NbCo2NiSi2 (niobium cobalt nickel silicide) [Pmn21, orthorhombic] / SevenNet-l3i5 (machine-learned potential) / minimum optical phonon frequency ω_min at the Γ point (imaginary modes negative) 79.77 1/cm
AlAgCu2 [P2/m] / EAM (force field) / minimum optical phonon frequency ω_min at the Γ point (imaginary modes negative) 71.16 1/cm
ordered AlAs0.5Sb0.5 [P3m1, trigonal], uniaxial strain ∥ [1-100]: +1.5% / PBE / minimum optical phonon frequency ω_min at the Γ point (imaginary modes negative) 53.92 1/cm
HfMoS5 [I4mm] / PET-MAD-S 1.6 (machine-learned potential) / minimum optical phonon frequency ω_min at the Γ point (imaginary modes negative) -63.39 1/cm
titanium(II) sulfide (TiS) [P-6m2, hexagonal], uniaxial strain ∥ [0001]: -1% / GFN1-xTB (tight binding) / minimum optical phonon frequency ω_min at the Γ point (imaginary modes negative) 245.8 1/cm
O3-type sodium chromium disulfide, -2% biaxial strain parallel to (0001) / PBEsol / minimum optical phonon frequency ω_min at the Γ point (imaginary modes negative) 142.9 1/cm
TeSe3 [P4/mmm, tetragonal], uniaxial strain ∥ [001]: -0.8% / r²SCAN / minimum optical phonon frequency ω_min at the Γ point (imaginary modes negative) 63.36 1/cm
hexagonal zinc(II) sulfide / PBEsol / minimum optical phonon frequency ω_min at the Γ point (imaginary modes negative) 69.04 1/cm / orientationally averaged electronic relative permittivity εr,∞ 5.993; vs experimental value: ZnS (phase not stated): electronic permittivity 5.1 (from n squared)
Ag2HgGe [F-43m] / PET-MAD-S 1.6 (machine-learned potential) / minimum optical phonon frequency ω_min at the Γ point (imaginary modes negative) 31.04 1/cm
KTlBr2 (potassium thallium bromide) [P-3m1, trigonal], cell parameters taken from KTlI2 / LDA / minimum optical phonon frequency ω_min at the Γ point (imaginary modes negative) 19.60 1/cm
HfTa2NbC4 [Pmm2] / PET-OMAD-S (machine-learned potential) / minimum optical phonon frequency ω_min at the Γ point (imaginary modes negative) 91.91 1/cm
PbSi9 (lead silicide) [R3m, rhombohedral] / PET-OMat-S (machine-learned potential) / minimum optical phonon frequency ω_min at the Γ point (imaginary modes negative) 41.94 1/cm
GeTiO4 [P-4m2, tetragonal] / PBEsol / minimum optical phonon frequency ω_min at the Γ point (imaginary modes negative) 135.4 1/cm / orientationally averaged electronic relative permittivity εr,∞ 6.417
antiperovskite Cr3GaN [Pm-3m, cubic], -2.4% biaxial strain parallel to (001) / PBE / minimum optical phonon frequency ω_min at the Γ point (imaginary modes negative) 95.31 1/cm
B2NP [P-6m2] / GFN1-xTB (tight binding) (remark: doubtful: it relaxed to a cell whose proportions differ from the given one's by over 8%) / minimum optical phonon frequency ω_min at the Γ point (imaginary modes negative) -472.5 1/cm
Ga2NP [P3m1] / PBEsol / minimum optical phonon frequency ω_min at the Γ point (imaginary modes negative) 88.85 1/cm
LiBiTe2 (lithium bismuth telluride) [R3m, rhombohedral] / PET-MAD-S 1.6 (machine-learned potential) / minimum optical phonon frequency ω_min at the Γ point (imaginary modes negative) 37.12 1/cm
TiPd2Ag [Fm-3m] / PET-OMAD-S (machine-learned potential) / minimum optical phonon frequency ω_min at the Γ point (imaginary modes negative) 131.9 1/cm
Tl3PBr6 [Fm-3m, cubic] / SevenNet-0 (machine-learned potential) / minimum optical phonon frequency ω_min at the Γ point (imaginary modes negative) -46.59 1/cm
CdSnS2 (cadmium tin sulfide) [R3m, rhombohedral], uniaxial strain ∥ [1-100]: +1.5% / PBE+D3(BJ) / minimum optical phonon frequency ω_min at the Γ point (imaginary modes negative) 34.95 1/cm
wurtzite magnesium telluride / PBEsol / minimum optical phonon frequency ω_min at the Γ point (imaginary modes negative) 36.29 1/cm
Ti3AlB2 (titanium aluminum boride) [P63/mmc, hexagonal] / PET-MAD-S 1.6 (machine-learned potential) / minimum optical phonon frequency ω_min at the Γ point (imaginary modes negative) 69.28 1/cm
4H-germanium [P63/mmc, hexagonal], +1.8% [1-100]/[11-20] shear strain / GFN1-xTB (tight binding) / minimum optical phonon frequency ω_min at the Γ point (imaginary modes negative) 41.13 1/cm
ordered HgTe0.75Se0.25 [P-43m, cubic] / PET-OMat-S+D3(BJ) (machine-learned potential) / minimum optical phonon frequency ω_min at the Γ point (imaginary modes negative) 10.37 1/cm
La4N2Te3 [Pnnm, orthorhombic] / MACE-MPA-0+D3(BJ) (machine-learned potential) / minimum optical phonon frequency ω_min at the Γ point (imaginary modes negative) 20.48 1/cm
ordered ZnS0.5Te0.5 [R3m, rhombohedral], +0.8% biaxial strain parallel to (0001) / PET-OMAD-S (machine-learned potential) / minimum optical phonon frequency ω_min at the Γ point (imaginary modes negative) 50.96 1/cm
lithium hydroxide (LiOH) [P4/nmm, tetragonal], uniaxial strain ∥ [110]: -1.6% / PBE+D3(BJ) / minimum optical phonon frequency ω_min at the Γ point (imaginary modes negative) 286.8 1/cm / orientationally averaged electronic relative permittivity εr,∞ 2.374 / directionally averaged long-wavelength refractive index 1.541; vs experimental value: unstrained LiOH (P4/nmm): refractive index 1.464
In6P5As [C222, orthorhombic] / GFN1-xTB (tight binding) / minimum optical phonon frequency ω_min at the Γ point (imaginary modes negative) 44.51 1/cm
Sn3Se2Te [P-3m1, trigonal], ε_biax = +1.5% in the (0001) plane, all other strains zero / PBE / minimum optical phonon frequency ω_min at the Γ point (imaginary modes negative) -58.97 1/cm
Ba2GaTaO6 (barium gallium tantalum oxide) [P4/mmm, tetragonal] / PBE / minimum optical phonon frequency ω_min at the Γ point (imaginary modes negative) 76.95 1/cm / orientationally averaged electronic relative permittivity εr,∞ 5.142 / directionally averaged long-wavelength refractive index 2.268
half-Heusler NbCoSb [F-43m], +0.8% biaxial strain in the (001) plane / r²SCAN / minimum optical phonon frequency ω_min at the Γ point (imaginary modes negative) 186.0 1/cm
fluorite-type NbH2 [Fm-3m] / PBEsol / minimum optical phonon frequency ω_min at the Γ point (imaginary modes negative) 1127 1/cm